Computed values

HSE06 hybrid DFT gives a single vacancy in diamond cubic Si (space group No. 227) (charge +1, spin 1/2, about D2d symmetry, nucleus: Si with 4 Si at 2.35 to 2.37 Å, 5.96 Å from the atom with the most spin, mean of 8 alike) (remark: the ground state is unsure; may not be the lowest state of this charge; not fully relaxed; not the lowest state that a search found; rough, as it's sensitive to the k-mesh; the isotropic part lacks core polarization) a ²⁹Si A-tensor principal component of least magnitude of -2.55 MHz, an intermediate-magnitude principal value of the ²⁹Si hyperfine tensor of -2.63 MHz and a ²⁹Si A-tensor eigenvalue of greatest magnitude of -5.54 MHz.
HSE06 hybrid DFT predicts that a missing Si atom adjacent to substitutional O on the C site in 3C-SiC (space group No. 216) (3C polytype, charge 0, spin 1, about C3v symmetry, nucleus: Si with 4 C at 1.83 to 1.91 Å, 1.83 Å from the atom with the most spin, mean of 6 alike) (remark: the isotropic part lacks core polarization) has a ²⁹Si A-tensor principal component of least magnitude of 10.1 MHz, an intermediate-magnitude principal value of the ²⁹Si hyperfine tensor of 11.2 MHz and a ²⁹Si A-tensor eigenvalue of greatest magnitude of 11.9 MHz.